{"compound": "YCr2Si2", "space_group": "I4/mmm", "system": "j: 0.8, double counting: fixed, bands: r2scan, kelvin: 600", "method": "r²SCAN+DMFT at 600 K with J = 0.8 eV and a fixed double counting", "share of the density of states projected onto magnetic ions at the poorer gap edge in dynamical mean-field theory (0 if there is no gap or a wide band sets it) [%]": 0.00}
{"compound": "SrLaTiMoO6", "space_group": "Pmmm", "method": "r2SCAN meta-GGA", "cell volume per atom [A^3/atom]": 12.5}
{"compound": "Co3Ni", "space_group": "Pm-3n", "method": "r2SCAN meta-GGA", "maximum atomic magnetic moment μ_max [μB]": 1.98, "μ_0M_s [T]": 1.65, "absolute value of the spin polarization at EF [%]": 74, "energetic preference for ferromagnetism over the lowest-lying alternative ordering [meV per magnetic atom]": 161}
{"compound": "alpha-SnSe", "space_group": "Pnma", "method": "r²SCAN+rVV10", "magnetic moment per atom [μ_B/atom]": 0.00}
{"compound": "Ba2Ir2S5", "space_group": "P21/m", "method": "r2SCAN meta-GGA", "theoretical density [g/cm^3]": 6.30, "energy above the lowest-energy combination of other phases [meV per atom]": 83, "E_coh [eV per atom]": 4.96, "density of states at the Fermi level [per eV per atom]": 0.03}
{"compound": "YScO3", "space_group": "R-3", "method": "r2SCAN meta-GGA", "theoretical density [g/cm^3]": 4.63, "energy above the lowest-energy combination of other phases [meV per atom]": 61, "E_coh [eV per atom]": 7.14, "experimental value": "YScO3 (perovskite, Pnma): density 4.931 g/cm³ (from unit-cell volume)"}
{"compound": "CoNi2", "space_group": "Pnma", "method": "r2SCAN meta-GGA", "cell volume per atom [A^3/atom]": 10.6}
{"compound": "Sr2Cu2IrO5", "space_group": "Cmmm", "method": "r2SCAN meta-GGA", "maximum atomic magnetic moment μ_max [μB]": 0.51, "μ_0M_s [T]": 0.00, "absolute value of the spin polarization at EF [%]": 0.00, "energetic preference for ferromagnetism over the lowest-lying alternative ordering [meV per magnetic atom]": -82}
{"compound": "In2Ge3N4", "space_group": "P21/m", "method": "r2SCAN meta-GGA", "E_form [eV per atom]": -0.09}
{"compound": "NaCdBi", "space_group": "F-43m", "method": "r²SCAN+rVV10", "cell volume per atom [A^3/atom]": 29.3}
{"compound": "HfFeP", "space_group": "Pnma", "system": "no spin", "method": "r2SCAN meta-GGA", "theoretical density [g/cm^3]": 10.95, "E_coh [eV per atom]": 5.73, "density of states at the Fermi level [per eV per atom]": 0.724}
{"compound": "NaFeO3", "space_group": "C2/m", "method": "r2SCAN meta-GGA", "maximum atomic magnetic moment μ_max [μB]": 2.31, "μ_0M_s [T]": 0.00, "energetic preference for ferromagnetism over the lowest-lying alternative ordering [meV per magnetic atom]": -90}
{"compound": "LiIn4GeBi3", "space_group": "P-43m", "system": "(100) surface", "method": "r²SCAN+rVV10", "surface energy σ [J/m2]": 0.65}
{"compound": "Mn2Co5Sb", "space_group": "Amm2", "method": "r2SCAN meta-GGA", "maximum atomic magnetic moment μ_max [μB]": 3.56, "μ_0M_s [T]": 1.79, "absolute value of the spin polarization at EF [%]": 12, "energetic preference for ferromagnetism over the lowest-lying alternative ordering [meV per magnetic atom]": 126}
{"compound": "TaFe5C", "space_group": "P4/mmm", "method": "r2SCAN meta-GGA", "bulk modulus [GPa]": 199}
{"compound": "Na2Mg6(CO3)7", "space_group": "P-3c1", "method": "r2SCAN meta-GGA", "bulk modulus [GPa]": 104}